r2SCAN meta-GGA predicts that Sb4MnSe8 (R-3m, #166) has a net magnetic moment μ of 0.32 μB per atom.

WC gives Ni2RuAgC (P4/mmm, #123) (constrained to the MgRuNi2C lattice) (remark: doubtful) a net magnetic moment μ of 0.00 μB per atom.

r2SCAN meta-GGA predicts that RuAg2CuO4 (P2/m) has a net magnetic moment μ of 0.25 μB per atom.

LAK gives Ni2CoTi (P4/mmm, #123) (remark: doubtful) a net magnetic moment μ of 0.22 μB per atom.

r2SCAN meta-GGA predicts that Hg5Cu4Mn (P4/mmm, #123) (ε_biax = +2.4% in the (001) plane, all other strains zero) has a net magnetic moment μ of 0.42 μB per atom.

DFT-LDA predicts that CrNbO3 (R-3c) has a net magnetic moment μ of 0.90 μB per atom.

r2SCAN meta-GGA predicts that MnLi2Br5 (Cm, #8) has a net magnetic moment μ of 0.00 μB per atom.

DFT-LDA gives KGdS2 (R-3m, #166) a net magnetic moment μ of 1.75 μB per atom.

r2SCAN-L gives CuAu-type PtNi (ε_biax = +2.4% in the (100) plane) a net magnetic moment μ of 0.56 μB per atom. Measurements on unstrained PtNi (disordered, Fm-3m) find a saturation moment per atom of 0.25 μB (disordered, vibrating sample magnetometer).

r2SCAN meta-GGA predicts that TiWMoCo (Imm2) has a net magnetic moment μ of 0.36 μB per atom.

rVV10 predicts that C12H12Br2Cl2CuN2 (P-1, #2) (ε_biax = +3% in the (001) plane) has a net magnetic moment μ of 0.03 μB per atom.

AM05 gives ZnCuAl4O8 (F-43m) (at 8 GPa) a net magnetic moment μ of 0.07 μB per atom.

r2SCAN+SOC gives PuIn3 (P4/mmm) (+2.4% biaxial strain in the (001) plane) (remark: not the ground state) a net magnetic moment μ of 0.00 μB per atom.

DFT-LDA gives AlCr4Mn (F-43m, #216) (constrained to the WCr4Al lattice) a net magnetic moment μ of 0.23 μB per atom.

r2SCAN meta-GGA gives NiLuLiSi (F-43m, #216) (constrained to the LiScNiSi lattice) a net magnetic moment μ of 0.00 μB per atom.

BEEF-vdW predicts that Ag4Au5Mn (P2/m) (remark: not the ground state) has a net magnetic moment μ of 0.42 μB per atom.

vdW-DF-C09 predicts that CoPtF6 (R-3) has a net magnetic moment μ of 0.38 μB per atom.

HSE06 hybrid DFT gives Zr2Mo2CrC5 (R3m) a net magnetic moment μ of 0.20 μB per atom.

HSE06 hybrid DFT gives Ni5Sn (P-62m, #189) (remark: doubtful: the cell isn't fully relaxed) a net magnetic moment μ of 0.46 μB per atom.

DFT-LDA gives HgCrO2 (R-3m, #166) (spin spiral, turn angle 90°) a net magnetic moment μ of 0.00 μB per atom.

r2SCAN meta-GGA gives NiCuRb2Cl6 (P-3m1, #164) (ε_biax = -1% in the (0001) plane) (remark: doubtful) a net magnetic moment μ of 0.30 μB per atom.

rVV10 gives C5H10N2NiO8 (P-1) (at 2 GPa) a net magnetic moment μ of 0.08 μB per atom.

r2SCAN meta-GGA gives NiPt5As (P4/mmm, #123) a net magnetic moment μ of 0.00 μB per atom.

HISS predicts that InPd4Ni (Cmmm, #65) (at p = 6 GPa) (remark: doubtful: it relaxed to a cell whose proportions differ from the given one's by over 8%) has a net magnetic moment μ of 0.17 μB per atom.

PBEsol+SOC predicts that Al2CoNi2FeMn2 (P-4m2, #115) has a net magnetic moment μ of 1.11 μB per atom.

DFT-LDA gives Fe8Al3 (R-3m) (spins ferromagnetic) a net magnetic moment μ of 1.44 μB per atom.

GGA-PBEsol predicts that RuAgRbCl6 (P312, #149) (constrained to the KAgRuCl6 lattice) has a net magnetic moment μ of 0.22 μB per atom.

TM predicts that NiAg (Pmma) (spins alternating (010) planes) has a net magnetic moment μ of 0.00 μB per atom.

DFT-LDA predicts that CoCuYGe2 (I-4m2, #119) has a net magnetic moment μ of 0.06 μB per atom.

GGA-PBEsol predicts that CoNi3Al2 (Pmmm) (spins up-up-down) has a net magnetic moment μ of 0.11 μB per atom.

HSE06 hybrid DFT gives EuAgTeF (P4/nmm) (+1.5% uniaxial strain along [110]) a net magnetic moment μ of 1.75 μB per atom.

r2SCAN meta-GGA predicts that Cr2Sc2Ca3As2O5 (I4/mmm, #139) has a net magnetic moment μ of 0.00 μB per atom.